Calculated properties

Au2 Sn3 in R-3c was studied in DFT (PBEsol), where its average DOS within approximately ±0.4 eV of the Fermi level equals 0.438 states/eV per atom.